Compound	Symmetry	System	Method	Result	measured
Ta2NbCN2	Pm	+3% biaxial strain in the (100) plane	r2SCAN meta-GGA	DOS within ~0.2 eV of EF 0.241 states/eV per atom	-
Ta4Al3Ru	Im-3m, no. 229	-	optB86b-vdW	DOS within ~0.2 eV of EF 0.950 states/eV per atom	-
fcc nickel	-	-	DFT (PBEsol)	DOS within ~0.2 eV of EF 1.675 states/eV per atom; mean Fermi speed 2.790 10⁵ m/s; spin polarization near the Fermi level -79.83 %; GH 105.7 GPa; Young's modulus (Voigt–Reuss–Hill average) 274.4 GPa; elastic stiffness constant C11 312.5 GPa	shear modulus = 76 GPa (typical value), Young's modulus = 207 GPa (bulk), C11 = 250 GPa (298 K)
NbTi2VSi4	Pmmm, no. 47	-	r2SCAN meta-GGA	DOS within ~0.2 eV of EF 0.499 states/eV per atom	-
Ti4Ru2CN	P-3m1, no. 164	on the lattice of Ti4Mo2CN	DFT (PBEsol)	DOS within ~0.2 eV of EF 0.669 states/eV per atom	-
divanadium pentasulfide	Cmmm, no. 65	-	r2SCAN meta-GGA	DOS within ~0.2 eV of EF 0.415 states/eV per atom; spin polarization near the Fermi level 39.07 %; maximum spin magnetic moment on a single atom 1.066 μ_B	-
Ti2CSi	Pmmn, no. 59	on the lattice of Zr2CSi	DFT-LDA	DOS within ~0.2 eV of EF 0.537 states/eV per atom	-
AuBiSe2	P3m1, no. 156	-	PBEsol+D3(BJ)	DOS within ~0.2 eV of EF 0.258 states/eV per atom; mean Fermi speed 4.460 10⁵ m/s	-